{"compound": "the reaction CH3C(O)CC(CH2)O* → CH3C(O)CC(CH)O* + H* on Mo(110)", "method": "harmonic transition-state theory on RPBE//rev-vdW-DF2", "log10 kf(200 °C) in s⁻¹": 3.6, "log10 kf(300 °C) in s⁻¹": 5.2, "log10 kf(400 °C) in s⁻¹": 6.3, "log10(k_rev/s⁻¹) at 300 °C, per site at unit coverages": 4.2}
{"compound": "RuF_ads → Ru_ads + F_ads on the (0001) surface of ruthenium", "method": "harmonic transition-state theory on optB88-vdW//rev-vdW-DF2", "remark": "the same calculation in rev-vdW-DF2 missed its lab check on barriers", "log10 kf(200 °C) in s⁻¹": 1.3, "log10 kf(300 °C) in s⁻¹": 3.3, "log10 kf(400 °C) in s⁻¹": 4.7, "log10(k_rev/s⁻¹) at 300 °C, per site at unit coverages": 9.4}
{"compound": "CH2OH* -> HCHO* + H* on PtSi(011) with Si termination, in the b < a < c setting", "method": "harmonic transition-state theory on RPBE//rev-vdW-DF2", "log10 kf(200 °C) in s⁻¹": 2.6, "log10 kf(300 °C) in s⁻¹": 4.1, "log10 kf(400 °C) in s⁻¹": 5.3, "log10(k_rev/s⁻¹) at 300 °C, per site at unit coverages": -2.4}
{"compound": "reaction CCHCHCHC* + O* → CCHCHCC* + OH* on the Rh(211) surface", "method": "harmonic transition-state theory on optB88-vdW//rev-vdW-DF2", "remark": "the same calculation in rev-vdW-DF2 missed its lab check on barriers", "200 °C forward rate constant per site at unit coverages, log10(k/s⁻¹)": -3.3, "300 °C forward rate constant per site at unit coverages, log10(k/s⁻¹)": -0.5, "400 °C forward rate constant per site at unit coverages, log10(k/s⁻¹)": 1.5, "log10(k_rev/s⁻¹) at 300 °C, per site at unit coverages": 2.3}
{"compound": "elementary step HCHO* → CH2* + O* on F-covered Ir(111) with 13.6 preadsorbed F atoms per nm²", "system": "periodic surface cell of 1.03 square nanometres", "method": "harmonic transition-state theory on optB88-vdW//rev-vdW-DF2", "remark": "the same calculation in rev-vdW-DF2 missed its lab check on clean surfaces' barriers; the barrier may be too high, as the path starts above the reactants' lowest state", "log10 kf(200 °C) in s⁻¹": -4.0, "log10 kf(300 °C) in s⁻¹": -1.1, "log10 kf(400 °C) in s⁻¹": 0.9, "log10(k_rev/s⁻¹) at 300 °C, per site at unit coverages": 11.3}
{"compound": "HCO* → CO* + H* on Ni/Si-terminated NiSi(111)", "method": "harmonic transition-state theory on r2SCAN+rVV10//rev-vdW-DF2", "remark": "the same calculation in rev-vdW-DF2 missed its lab check on barriers; a much lower path may exist", "log10 kf(200 °C) in s⁻¹": -1.7, "log10 kf(300 °C) in s⁻¹": 1.2, "log10 kf(400 °C) in s⁻¹": 3.2, "log10(k_rev/s⁻¹) at 300 °C, per site at unit coverages": 4.7}
{"compound": "F atom transfer from adsorbed SiHF to the Si-terminated (112) surface of tetragonal MoSi2, leaving SiH*", "method": "harmonic transition-state theory on optB88-vdW//rev-vdW-DF2", "remark": "the same calculation in rev-vdW-DF2 missed its lab check on barriers; the surface itself rearranges", "log10 kf(200 °C) in s⁻¹": 6.0, "log10 kf(300 °C) in s⁻¹": 7.1, "log10 kf(400 °C) in s⁻¹": 7.9, "log10(k_rev/s⁻¹) at 300 °C, per site at unit coverages": 4.9}
{"compound": "SiHCl3_ads → SiHCl2_ads + Cl_ads on silicon-terminated CoSi2(111)", "method": "harmonic transition-state theory on rev-vdW-DF2", "remark": "this method missed its lab check on barriers", "log10 kf(200 °C) in s⁻¹": 1.5, "log10 kf(300 °C) in s⁻¹": 3.4, "log10 kf(400 °C) in s⁻¹": 4.8, "log10(k_rev/s⁻¹) at 300 °C, per site at unit coverages": -2.8, "log10 γ at 300 °C, γ = reaction probability per gas-surface collision": -9.5}